First-principles data

When one impact of a neutral 25 eV Kr atom on Mo(110)-(2×1)-O, 0.5 ML O in threefold hollow sites (incident along the normal, on a line that passes 0.97 Å from Mo 0.1 Å below the top and 1.70 Å from Mo at the top, slab at 0 K) is calculated with RPBE molecular dynamics (remark: not checked against measurements; one trajectory, not a mean), the kinetic energy of the scattered Kr is 3.21 eV and the final-to-initial energy ratio of scattered Kr is 12.8 %.